Relaxed structures from a DFT study of an In vacancy near the interface of Al2O3 on cation-terminated In0.5Ga0.5As(001)

They can include metastable forms and reference structures, such as a clean host or a free molecule. Learned potentials proposed many of the starting structures, and made any amorphous part.

A periodic cell (Al58As48Ga28H2In27O98, charge +1), relaxed in r2SCAN:
261
Lattice="11.849 0 0 0 11.7451 0 0.4268 0.5867 31.418" pbc="T T T"
In 6.62 5.638 0
In 0.471 0.065 0.069
Ga 9.185 3.139 0.106
Ga 2.726 3.298 0.187
O 8.105 10.647 0.17
In 11.511 6.663 0.316
In 6.303 0.064 0.497
Ga 2.936 9.158 0.862
Ga 9.163 9.313 0.937
As 4.467 4.708 1.46
As 7.8 1.81 1.725
As 10.332 4.721 1.682
As 7.627 7.501 1.723
As 1.651 1.7 1.808
As 1.59 7.523 1.932
As 4.504 10.616 1.984
As 10.813 10.691 2.126
Ga 3.371 0.703 3.059
In 6.044 3.324 3.059
Ga 3.194 6.067 3.099
In 0.09 3.254 3.204
Ga 8.973 6.132 3.244
Ga 9.16 0.32 3.273
In 6.074 8.934 3.298
In 0.565 9.226 3.822
As 1.71 4.72 4.621
As 7.661 10.565 4.622
As 4.545 1.887 4.747
As 7.588 4.684 4.692
As 4.343 7.571 4.667
As 10.389 7.653 4.653
As 10.354 1.843 4.853
Ga 2.634 9 5.812
As 11.882 0.271 6.023
In 5.985 0.174 6.143
Ga 2.955 3.232 6.105
In 11.874 6.114 6.146
Ga 9.008 9.105 6.086
In 5.965 6.146 6.16
Ga 8.865 3.243 6.252
As 4.153 10.47 7.368
As 1.469 1.71 7.516
As 10.364 10.715 7.537
As 7.504 1.727 7.634
As 4.334 4.661 7.611
As 10.246 4.709 7.642
As 1.616 7.594 7.596
As 7.567 7.696 7.579
Ga 2.937 0.213 8.952
In 5.83 9.121 8.964
In 11.894 9.12 9.028
Ga 8.917 0.331 9.091
In 5.93 3.222 9.112
In 11.816 3.219 9.103
Ga 2.993 6.15 9.063
Ga 8.898 6.214 9.071
As 4.284 1.713 10.464
As 1.603 4.705 10.513
As 7.557 4.723 10.531
As 4.365 7.596 10.524
As 10.287 7.654 10.515
As 7.514 10.544 10.452
As 1.609 10.57 10.522
As 10.279 1.734 10.595
Ga 2.96 9.056 11.945
In 5.975 0.32 11.952
Ga 2.963 3.223 11.951
Ga 8.924 3.264 12.01
In 11.88 6.178 12.037
Ga 8.874 9.075 11.969
In 11.888 0.262 12.073
In 5.986 6.173 12.057
As 4.356 10.524 13.324
As 7.554 1.823 13.447
As 4.354 4.656 13.44
As 1.608 1.835 13.467
As 10.315 4.674 13.52
As 7.605 7.616 13.542
As 1.618 7.66 13.516
As 10.241 10.495 13.459
Ga 3.039 0.29 14.732
Ga 8.937 0.316 14.862
Ga 3.01 6.131 14.907
In 5.951 9.168 14.88
In 5.916 3.213 14.99
In 11.755 9.011 15.041
In 11.894 3.249 15.095
Ga 8.978 6.095 15.05
As 1.573 10.712 16.185
As 4.477 1.469 16.32
As 4.47 7.574 16.349
As 7.438 10.777 16.298
As 10.336 1.596 16.466
As 7.605 4.558 16.502
As 1.75 4.721 16.481
As 10.358 7.447 16.668
Ga 2.88 9.069 17.389
Ga 8.745 9.126 17.489
Ga 3.068 2.915 17.624
In 6.39 6.464 17.788
In 0.407 0.503 18.004
Ga 8.858 2.83 17.991
O 1.519 8.016 18.146
In 6.088 0.398 18.288
In 0.502 6.197 18.322
O 7.366 8.177 18.382
O 1.618 2.13 18.573
O 7.862 1.496 18.925
O 4.346 3.333 18.933
H 9.627 3.732 18.992
O 2.83 10.029 19.074
O 8.765 10.166 19.117
O 3.394 6.026 19.506
O 4.351 0.705 19.595
Al 1.38 8.994 19.591
O 5.748 10.258 19.677
O 0.755 4.624 19.766
Al 4.601 4.838 19.782
O 6.092 5.833 19.784
Al 7.24 9.3 19.767
O 11.531 9.342 19.848
O 11.678 11.771 19.936
Al 1.179 2.954 20.072
Al 10.215 10.64 20.126
Al 4.061 10.787 20.141
O 11.818 6.956 20.468
Al 4.406 2.246 20.578
Al 8.049 1.472 20.751
O 11.498 2.5 20.824
O 6.31 2.204 20.902
O 2.301 8.318 20.945
Al 3.136 6.811 20.998
O 9.612 0.486 21.12
O 2.632 2.925 21.086
O 7.233 8.208 21.2
Al 0.498 5.511 21.253
Al 11.042 8.34 21.342
O 4.786 4.024 21.369
Al 6.239 6.708 21.358
O 9.621 9.538 21.412
O 8.607 3.094 21.505
Al 11.465 0.841 21.632
O 3.228 10.611 21.796
Al 6.754 3.687 21.913
O 7.384 11.924 21.928
Al 10.336 3.283 21.954
O 2.164 5.655 21.994
O 4.592 6.92 21.988
O 4.344 1.194 22.173
O 11.004 4.906 22.244
O 1.292 0.916 22.389
Al 3.113 4.074 22.436
O 6.968 5.437 22.363
O 9.944 7.391 22.483
Al 8.537 8.55 22.504
O 0.379 9.041 22.529
Al 2.198 9.237 22.474
Al 6.025 1.087 22.617
Al 9.021 11.489 22.815
Al 2.916 12.095 22.821
O 10.907 11.435 23.034
O 11.06 2.313 23.258
O 6.56 2.697 23.367
Al 10.327 6.026 23.503
O 1.658 3.737 23.616
O 2.928 8.085 23.638
O 4.209 4.735 23.703
O 8.601 9.96 23.683
Al 1.09 2.05 23.796
Al 3.865 6.548 23.81
O 7.66 7.681 23.847
Al 11.848 10.213 23.824
O 8.878 1.169 23.957
Al 7.304 5.985 24.057
O 1.835 10.317 24.075
O 8.993 5.171 24.25
O 6.213 0.459 24.389
O 2.847 1.264 24.368
O 11.803 6.345 24.46
Al 7.373 1.779 24.612
Al 1.242 5.096 24.742
O 5.346 6.799 24.733
Al 10.365 1.664 24.9
Al 8.231 8.929 25.112
Al 2.452 8.966 25.103
O 12.145 1.438 25.244
Al 5.087 4.608 25.248
O 6.846 4.766 25.26
O 2.692 5.927 25.271
O 11.071 9.542 25.253
O 6.411 9.533 25.406
O 9.524 7.55 25.577
Al 8.587 4.131 25.716
Al 11.454 7.753 25.723
O 10.287 3.342 25.792
Al 3.748 1.423 25.891
Al 5.451 8.146 25.897
Al 6.128 11.213 25.86
O 4.682 2.989 25.981
O 7.877 2.507 26.09
O 1.298 8.296 26.228
O 3.78 8.733 26.223
O 1.098 4.282 26.323
O 9.801 12.225 26.269
O 4.624 11.769 26.557
O 8.642 9.684 26.721
Al 10.335 10.491 26.714
Al 0.797 1.03 26.849
O 4.592 5.324 26.919
Al 2.678 5.079 27.041
O 2.456 1.453 27.144
Al 11.475 3.65 27.092
Al 9.426 6.636 27.08
O 11.192 6.558 27.083
O 6.619 7.462 27.099
O 12.138 11.162 27.089
O 7.001 12.026 27.222
O 8.781 5.018 27.272
Al 8.515 1.244 27.362
Al 2.648 8.07 27.601
Al 4.925 3.622 27.751
O 11.617 2.058 27.886
O 1.968 6.427 28.006
Al 5.653 6.305 28.13
Al 7.674 8.827 28.058
O 3.171 3.775 28.236
O 10.866 9.425 28.235
O 4.213 7.535 28.419
Al 5.499 12.048 28.39
O 4.994 2.05 28.494
O 6.335 4.582 28.493
Al 12.157 6.188 28.481
O 8.908 7.444 28.496
O 6.091 9.709 28.466
O 8.893 2.626 28.564
Al 0.399 10.397 28.642
Al 8.082 4.184 28.729
O 11.798 4.473 28.697
O 1.999 9.503 28.704
Al 3.156 1.906 28.773
O 9.302 12.007 28.798
Al 10.579 1.421 29.22
O 3.793 11.864 29.172
Al 5.233 8.542 29.44
Al 10.04 8.455 29.49
O 8.473 9.466 29.572
O 11.467 7.146 29.731
O 11.764 11.755 29.746
O 6.234 7.096 29.75
Al 3.073 10.444 29.767
Al 8.197 11.136 29.834
O 1.786 2.085 29.939
O 6.627 11.983 29.89
Al 0.707 3.498 30.001
O 8.398 4.721 30.447
O 10.958 2.658 30.59
O 4.214 9.343 30.608
H 4.193 3.138 30.717
O 1.559 4.627 31.042
O 10.568 8.857 31.196
O 2.181 10.767 31.25

A periodic cell (Al58As48Ga28H2In27O98, charge +3), relaxed in r2SCAN:
261
Lattice="11.849 0 0 0 11.7451 0 0.4268 0.5867 31.418" pbc="T T T"
In 6.488 5.476 0.037
Ga 9.059 3.047 0.064
O 7.488 10.441 0.083
Ga 2.734 3.064 0.297
In 11.51 6.575 0.333
In 5.924 0.087 0.357
Ga 8.739 9.103 0.393
Ga 2.902 9.187 0.843
As 4.343 4.664 1.525
As 7.532 1.78 1.588
As 10.129 4.711 1.606
As 10.416 10.655 1.641
As 7.5 7.366 1.674
As 1.702 1.417 1.839
As 1.582 7.497 1.888
As 4.377 10.614 2.067
In 0.403 3.523 2.398
Ga 8.677 11.721 2.787
In 5.862 3.208 3.096
Ga 3.141 6.078 3.211
Ga 8.873 6.105 3.247
In 6.008 8.903 3.195
In 11.826 9.163 3.237
Ga 2.974 0.248 3.527
As 1.67 4.573 4.513
As 10.31 7.559 4.638
As 7.609 10.485 4.61
As 4.442 1.745 4.739
As 7.52 4.593 4.652
As 4.355 7.602 4.72
As 1.561 10.508 4.922
In 0.124 6.09 6.023
In 6.02 0.204 6.126
As 11.89 0.351 6.065
Ga 2.977 3.151 6.102
Ga 9.036 9.083 6.097
In 5.974 6.134 6.187
Ga 3.023 9.013 6.29
Ga 8.667 3.481 6.471
As 10.502 10.597 7.53
As 1.609 1.576 7.562
As 7.618 1.656 7.629
As 4.362 4.598 7.597
As 10.395 4.691 7.619
As 1.667 7.49 7.631
As 7.644 7.634 7.591
As 4.452 10.49 7.635
Ga 3.061 0.177 9.097
Ga 9.076 0.258 9.099
In 11.918 3.118 9.102
In 5.987 3.179 9.118
Ga 3.06 6.067 9.104
Ga 8.991 6.173 9.097
In 0.127 9.029 9.091
In 6.033 9.03 9.14
As 4.394 1.687 10.538
As 1.669 4.632 10.528
As 7.625 4.681 10.52
As 7.675 10.521 10.518
As 10.361 1.695 10.612
As 4.428 7.525 10.557
As 10.366 7.587 10.562
As 1.678 10.51 10.561
In 6.085 0.274 12.009
Ga 3.041 3.194 12.001
Ga 8.985 3.229 12.027
Ga 3.033 9.001 11.986
Ga 8.982 9.031 12.035
In 6.059 6.119 12.09
In 11.961 6.107 12.078
In 11.962 11.965 12.112
As 4.43 10.484 13.337
As 1.677 1.802 13.487
As 7.632 1.8 13.481
As 4.422 4.625 13.475
As 10.37 4.63 13.539
As 1.678 7.619 13.539
As 10.327 10.461 13.504
As 7.666 7.581 13.562
Ga 3.109 12.001 14.745
Ga 9.006 0.283 14.894
Ga 3.073 6.107 14.934
In 6.008 9.132 14.912
In 5.978 3.182 15.026
In 11.947 3.209 15.12
Ga 9.032 6.063 15.068
In 11.828 8.976 15.085
As 1.635 10.696 16.194
As 4.516 1.454 16.337
As 7.478 10.767 16.309
As 4.513 7.553 16.379
As 10.389 1.566 16.49
As 7.66 4.543 16.519
As 1.787 4.71 16.484
As 10.388 7.431 16.686
Ga 2.918 9.053 17.415
Ga 8.775 9.121 17.514
Ga 3.095 2.909 17.628
In 6.446 6.453 17.799
In 0.464 0.482 18.022
Ga 8.904 2.814 17.999
O 1.53 8.016 18.146
In 6.11 0.397 18.303
In 0.516 6.196 18.308
O 7.393 8.177 18.402
O 1.643 2.134 18.58
O 7.883 1.498 18.924
O 4.367 3.348 18.93
H 9.679 3.716 18.994
O 2.829 10.036 19.079
O 8.772 10.174 19.133
O 3.417 6.05 19.497
O 4.355 0.72 19.591
Al 1.366 8.994 19.591
O 5.754 10.272 19.672
O 0.774 4.646 19.758
Al 4.617 4.856 19.774
O 6.113 5.845 19.791
Al 7.247 9.314 19.776
O 11.513 9.35 19.838
O 11.693 11.776 19.945
Al 1.191 2.973 20.068
Al 10.218 10.659 20.133
Al 4.06 10.805 20.137
O 11.834 6.986 20.475
Al 4.41 2.266 20.568
Al 8.065 1.488 20.748
O 11.506 2.522 20.816
O 6.319 2.208 20.895
O 2.307 8.342 20.944
Al 3.154 6.843 20.982
O 9.624 0.51 21.119
O 2.644 2.96 21.084
Al 0.523 5.539 21.243
O 7.242 8.235 21.221
Al 11.039 8.362 21.346
O 4.811 4.045 21.362
Al 6.253 6.732 21.356
O 9.626 9.582 21.449
O 8.612 3.119 21.488
Al 11.464 0.862 21.619
O 3.225 10.647 21.791
Al 10.341 3.311 21.933
Al 6.756 3.712 21.889
O 7.397 11.94 21.928
O 2.186 5.691 21.987
O 4.606 6.966 21.984
O 4.344 1.227 22.164
O 11.024 4.93 22.224
O 1.282 0.95 22.376
Al 3.125 4.106 22.433
O 6.997 5.462 22.354
O 9.933 7.412 22.49
Al 8.534 8.58 22.53
O 0.381 9.074 22.521
Al 2.198 9.275 22.461
Al 6.03 1.121 22.582
Al 9.027 11.497 22.815
Al 2.908 12.14 22.803
O 10.905 11.472 23.048
O 11.044 2.355 23.257
O 6.572 2.729 23.349
Al 10.359 6.039 23.478
O 1.652 3.775 23.611
O 2.927 8.129 23.634
O 4.216 4.799 23.678
O 8.594 9.981 23.721
Al 1.066 2.09 23.775
Al 3.857 6.599 23.768
Al 11.853 10.245 23.814
O 7.65 7.7 23.886
O 8.874 1.174 23.972
Al 7.401 5.978 24.025
O 1.835 10.362 24.067
O 9.041 5.172 24.248
O 2.824 1.338 24.336
O 6.189 0.497 24.358
O 11.814 6.384 24.449
Al 7.366 1.804 24.59
Al 1.233 5.121 24.734
O 5.288 6.815 24.788
Al 10.354 1.687 24.896
Al 2.456 9.018 25.092
O 12.127 1.476 25.233
Al 5.087 4.783 25.237
Al 8.233 8.949 25.15
O 11.071 9.554 25.236
O 6.866 4.829 25.261
O 2.688 5.944 25.265
O 6.404 9.58 25.463
O 9.531 7.565 25.612
Al 8.586 4.134 25.717
Al 11.474 7.779 25.718
Al 3.693 1.571 25.849
O 10.273 3.351 25.813
Al 6.059 11.27 25.813
Al 5.455 8.173 25.916
O 4.616 3.147 25.97
O 7.844 2.517 26.091
O 1.317 8.334 26.223
O 3.795 8.819 26.213
O 1.064 4.349 26.341
O 9.786 12.23 26.301
O 4.574 11.906 26.525
Al 10.361 10.496 26.693
Al 0.757 1.077 26.839
O 8.677 9.678 26.783
Al 2.671 5.161 27
O 4.585 5.458 26.956
O 12.154 11.188 27.038
O 2.4 1.583 27.107
Al 11.463 3.668 27.116
O 11.236 6.545 27.07
Al 9.478 6.608 27.078
O 6.655 7.545 27.16
O 6.917 12.039 27.201
O 8.789 5.015 27.281
Al 8.456 1.22 27.357
Al 2.689 8.161 27.598
Al 4.87 3.766 27.726
O 11.559 2.068 27.899
O 2.044 6.508 28.01
Al 7.852 8.74 28.123
O 3.116 3.9 28.244
Al 5.664 6.382 28.164
O 10.958 9.384 28.179
Al 5.371 0.54 28.279
Al 0.39 6.189 28.436
O 4.299 7.733 28.42
O 4.894 2.212 28.468
O 6.322 4.638 28.478
O 9.019 7.408 28.535
O 8.882 2.616 28.552
Al 0.436 10.424 28.583
Al 3.068 2.047 28.729
Al 8.047 4.17 28.703
O 2.038 9.567 28.678
O 11.843 4.493 28.751
O 6.501 9.724 28.843
O 9.099 11.972 28.846
O 3.709 11.972 29.109
Al 10.436 1.388 29.175
Al 10.24 8.396 29.475
Al 5.337 8.598 29.545
O 11.62 7.137 29.717
O 8.761 9.454 29.744
Al 3.086 10.521 29.743
Al 7.8 10.993 29.661
O 11.708 11.761 29.662
O 6.21 7.069 29.821
O 6.418 12.17 29.759
O 1.745 2.155 29.947
Al 0.608 3.498 30.094
O 8.306 4.668 30.438
O 10.867 2.623 30.589
O 4.264 9.47 30.608
H 4.208 3.136 30.694
O 10.645 8.739 31.232
O 2.146 10.777 31.213
In 0.836 0.654 31.392
O 1.437 4.431 31.401

A periodic cell (Al58As48Ga28H2In27O98, charge +3), relaxed in r2SCAN:
261
Lattice="11.849 0 0 0 11.7451 0 0.4268 0.5867 31.418" pbc="T T T"
In 0.427 0.092 0.001
In 6.513 5.465 0.041
Ga 9.101 3.034 0.113
O 7.515 10.353 0.074
Ga 2.604 3.298 0.2
In 11.635 6.329 0.265
In 6.077 0.075 0.399
Ga 8.813 9.054 0.4
Ga 2.929 9.191 0.842
As 4.352 4.675 1.531
As 10.382 10.651 1.604
As 7.666 1.73 1.689
As 10.283 4.575 1.679
As 7.523 7.344 1.678
As 1.683 1.623 1.769
As 1.595 7.474 1.843
As 4.409 10.646 2.04
In 5.929 3.209 3.047
Ga 9.108 0.237 3.138
In 0.105 3.135 3.123
Ga 8.876 5.953 3.144
In 11.821 9.155 3.126
Ga 3.146 6.1 3.169
In 6.014 8.907 3.155
Ga 2.987 0.379 3.382
As 10.334 7.469 4.527
As 1.706 4.633 4.585
As 7.643 10.508 4.589
As 4.482 1.765 4.712
As 7.564 4.53 4.672
As 4.35 7.618 4.709
As 10.471 1.646 4.774
As 1.532 10.633 4.765
Ga 8.655 8.664 5.753
In 6.014 0.172 6.117
Ga 3.025 3.193 6.069
In 5.949 6.052 6.104
In 11.927 6.062 6.064
Ga 8.998 3.131 6.167
Ga 2.969 9.112 6.154
As 11.851 0.145 6.287
As 1.579 1.676 7.465
As 7.584 1.685 7.613
As 4.346 4.625 7.606
As 10.318 4.654 7.582
As 1.652 7.559 7.556
As 7.544 7.569 7.606
As 4.367 10.533 7.596
Ga 2.999 0.27 9.014
In 11.895 3.178 9.042
Ga 8.95 6.1 9.037
In 5.973 3.213 9.095
Ga 3.034 6.112 9.076
In 5.936 9.07 9.071
In 0.281 8.845 9.317
Ga 8.673 0.582 9.46
As 4.342 1.739 10.51
As 1.627 4.68 10.511
As 7.581 4.706 10.543
As 10.247 7.594 10.545
As 4.385 7.568 10.552
As 7.565 10.5 10.566
As 1.644 10.627 10.56
As 10.361 1.793 10.659
In 5.98 0.329 12.036
Ga 3.001 3.24 11.984
Ga 2.995 9.044 11.983
Ga 8.944 3.305 12.075
In 11.916 6.137 12.074
In 6.012 6.157 12.091
Ga 8.937 9.062 12.087
In 11.903 0.259 12.164
As 4.368 10.516 13.364
As 7.589 1.831 13.482
As 1.641 1.854 13.489
As 4.383 4.657 13.474
As 1.635 7.655 13.53
As 10.285 10.488 13.535
As 10.339 4.686 13.573
As 7.618 7.603 13.582
Ga 3.059 0.306 14.763
Ga 8.962 0.327 14.913
Ga 3.039 6.139 14.935
In 5.974 9.171 14.928
In 5.94 3.219 15.034
In 11.926 3.252 15.143
Ga 8.997 6.105 15.104
In 11.801 8.998 15.108
As 1.602 10.727 16.205
As 4.499 1.474 16.34
As 7.453 10.795 16.325
As 4.485 7.58 16.378
As 10.366 1.6 16.496
As 7.627 4.57 16.53
As 1.772 4.742 16.5
As 10.37 7.456 16.709
Ga 2.9 9.083 17.417
Ga 8.76 9.147 17.527
Ga 3.087 2.929 17.637
In 6.417 6.484 17.811
In 0.441 0.506 18.041
Ga 8.886 2.841 18.017
O 1.516 8.043 18.145
In 6.103 0.418 18.327
In 0.519 6.217 18.345
O 7.373 8.205 18.404
O 1.632 2.154 18.576
O 7.885 1.509 18.929
O 4.37 3.357 18.926
H 9.66 3.758 18.997
O 2.824 10.055 19.079
O 8.768 10.191 19.141
O 3.418 6.055 19.497
O 4.345 0.731 19.585
Al 1.365 9.014 19.599
O 5.752 10.29 19.679
O 0.778 4.652 19.77
Al 4.619 4.86 19.781
O 6.112 5.854 19.792
Al 7.243 9.33 19.794
O 11.51 9.356 19.845
O 11.695 11.784 19.958
Al 1.191 2.978 20.078
Al 10.22 10.671 20.148
Al 4.057 10.816 20.145
O 11.833 6.985 20.476
Al 4.413 2.268 20.579
Al 8.066 1.485 20.76
O 11.501 2.528 20.808
O 6.319 2.203 20.894
O 2.31 8.343 20.938
Al 3.157 6.843 20.988
O 9.626 0.512 21.126
O 2.651 2.96 21.081
O 7.242 8.238 21.224
Al 0.522 5.541 21.259
O 4.816 4.041 21.362
Al 6.258 6.732 21.366
Al 11.039 8.367 21.353
O 8.613 3.116 21.492
O 9.622 9.586 21.453
Al 11.463 0.88 21.651
O 3.23 10.641 21.789
Al 10.341 3.312 21.939
Al 6.758 3.704 21.9
O 7.395 11.925 21.922
O 2.189 5.69 21.988
O 4.611 6.96 21.983
O 4.347 1.211 22.163
O 11.022 4.929 22.233
O 1.295 0.948 22.378
Al 3.129 4.104 22.437
O 6.999 5.455 22.357
O 9.936 7.412 22.483
Al 8.536 8.577 22.538
O 0.389 9.073 22.523
Al 2.206 9.269 22.463
Al 6.031 1.101 22.595
Al 9.029 11.483 22.819
Al 2.913 12.123 22.818
O 10.91 11.461 23.051
O 11.055 2.32 23.234
O 6.573 2.71 23.35
Al 10.357 6.048 23.49
O 1.656 3.77 23.597
O 2.944 8.127 23.63
O 4.231 4.788 23.676
O 8.601 9.973 23.728
Al 1.088 2.082 23.785
Al 3.872 6.592 23.782
Al 11.866 10.243 23.822
O 7.657 7.694 23.883
O 8.874 1.165 23.961
Al 7.396 5.976 24.034
O 1.855 10.365 24.059
O 9.042 5.167 24.244
O 2.837 1.334 24.343
O 6.197 0.477 24.363
O 11.833 6.392 24.425
Al 7.369 1.788 24.597
Al 1.243 5.124 24.718
O 5.317 6.807 24.78
Al 10.359 1.654 24.889
Al 2.482 9.02 25.09
O 12.137 1.458 25.23
Al 5.106 4.752 25.234
O 2.704 5.941 25.244
Al 8.248 8.938 25.162
O 11.086 9.55 25.238
O 6.878 4.806 25.255
O 6.426 9.569 25.473
O 9.546 7.551 25.592
Al 8.594 4.115 25.711
Al 11.498 7.784 25.709
O 10.279 3.326 25.77
Al 6.07 11.257 25.83
Al 3.709 1.553 25.863
Al 5.482 8.158 25.926
O 4.642 3.122 25.966
O 7.855 2.499 26.091
O 1.341 8.338 26.214
O 3.821 8.809 26.206
O 1.078 4.333 26.308
O 9.794 12.208 26.289
O 4.588 11.893 26.536
Al 10.379 10.479 26.716
Al 0.772 1.057 26.841
O 8.705 9.653 26.794
O 4.614 5.443 26.941
Al 2.698 5.146 26.975
O 11.263 6.549 27.034
O 12.163 11.171 27.047
O 2.413 1.565 27.114
Al 11.466 3.64 27.068
Al 9.506 6.589 27.064
O 6.691 7.524 27.156
O 6.932 12.028 27.211
O 8.817 4.994 27.27
Al 8.474 1.202 27.363
Al 2.713 8.155 27.598
Al 4.895 3.754 27.726
O 11.566 2.051 27.882
O 2.074 6.492 27.972
Al 7.901 8.71 28.145
O 3.131 3.884 28.203
Al 5.696 6.367 28.16
O 10.99 9.358 28.199
Al 5.403 0.54 28.315
Al 0.42 6.159 28.388
O 4.331 7.724 28.408
O 4.915 2.211 28.485
O 8.895 2.594 28.545
O 6.354 4.628 28.472
O 9.058 7.367 28.536
Al 0.457 10.413 28.6
Al 3.083 2.048 28.738
Al 8.083 4.158 28.714
O 11.785 4.481 28.662
O 2.068 9.565 28.68
O 9.131 11.946 28.84
O 6.544 9.697 28.854
O 3.734 11.975 29.119
Al 10.458 1.374 29.18
Al 10.288 8.338 29.499
Al 5.363 8.585 29.547
O 11.685 7.109 29.676
O 8.82 9.422 29.736
Al 7.835 10.953 29.666
O 11.741 11.758 29.673
O 6.233 7.052 29.818
Al 3.108 10.525 29.751
O 6.465 12.155 29.783
O 1.748 2.181 29.941
Al 0.591 3.52 30.006
O 8.339 4.642 30.461
O 10.882 2.625 30.567
H 4.12 3.351 30.645
O 4.281 9.457 30.602
O 1.414 4.681 31.079
O 2.181 10.803 31.225
O 10.643 8.55 31.282
